DFT results

Task: estimate the TASK result for Cu4GeHg2S8Sn in Amm2.
Answer: hole effective mass (harmonic mean over directions) 0.332 mₑ

Q: What does r2SCAN+rVV10 give for Pt substituting for Rh (next to 10 Co and 2 Rh) in Rh3Co7 in Cm (1 in 9)?
A: The density of states within about 0.4 eV of the Fermi energy is 0.814 states/eV per atom, the spin polarisation near the Fermi level is -57.74 %, the M_tot per cell is 45.72 μB and the largest local spin magnetic moment μ_spin is 2.056 μB.

Task: estimate the LDA result for a (001) slab of GeY in I41/amd (16.0-Å-thick slab).
Answer: work function Φ 3.0 eV

Task: estimate the r²SCAN result for N substituting for O (NO) (next to 2 Ta) in Ba2FeO6Ta in P4/mmm (1/24 substitution) (remark: not the ground state).
Answer: density of states within about 0.4 eV of the Fermi energy 0.071 states/eV per atom, spin polarisation near the Fermi level 22.65 % and largest local spin magnetic moment μ_spin 3.966 μB

Task: estimate the GGA-PBEsol result for AgBa4Ca in P4/mmm.
Answer: formation enthalpy -0.1 eV atom⁻¹

Task: estimate the GGA-PBEsol result for IrRhPd in P-3m1.
Answer: density of states within about 0.2 eV of the Fermi energy 1.273 states/eV per atom

Task: estimate the r²SCAN result for SZr2 in Cmcm (remark: doubtful: the average over energy may be far from the value at the Fermi level itself, and can even change the other way).
Answer: density of states within about 0.4 eV of the Fermi energy 0.475 states/eV per atom

Task: estimate the r²SCAN result for Cd6S5Se in Pmmm.
Answer: lattice constant a 3.882 Å, unit cell dimension b 5.496 Å and unit cell dimension c 11.65 Å

Task: estimate the optPBE-vdW result for a (101) surface slab of Al4AuPd (slab thickness ca. 14 Å, Miller indices {111} referred to the underlying cubic lattice) (remark: doubtful).
Answer: density of states within about 0.2 eV of the Fermi energy 0.430 states/eV per atom

Task: estimate the WC result for a (010) slab of Cs2Se4SrZn2 in C2/m (6.3-Å-thick slab).
Answer: electron affinity 2.7 eV

Task: estimate the GGA-PBEsol result for SrRhF6 in R-3m.
Answer: atomic volume 13 Å^3/atom

Task: estimate the vdW-DF2 result for Cd substituting for In (CdIn) (site 1 of 3) in Au4BiIn7 in P-43m (1/14 substitution).
Answer: density of states within about 0.4 eV of the Fermi energy 0.335 states/eV per atom

Q: What does r²SCAN give for I substituting for S (next to 3 Cd and 1 Mn) in Cd4MnS5 in I-4 (1 in 15) (remark: doubtful: the moment doesn't fit the electron count, so bands are partly filled on this k-mesh)?
A: The M_tot per cell is 14.89 μB and the largest local spin magnetic moment μ_spin is 4.363 μB.

Q: What does HSE give for a (11-20) slab of AuScSi in P-6m2 (8.4-Å-thick slab)?
A: The density of states within about 0.2 eV of the Fermi energy is 0.365 states/eV per atom.

Q: What does HISS give for Ge5Sc10Ta in Amm2 (dopants far apart)?
A: The density of states within about 0.4 eV of the Fermi energy is 0.497 states/eV per atom.

Task: estimate the r2SCAN+rVV10 result for neutral N at an interstitial site (N_i) in IrPt2Zr in P4/mmm (supercell size: 32 atoms).
Answer: density of states within about 0.4 eV of the Fermi energy 0.465 states/eV per atom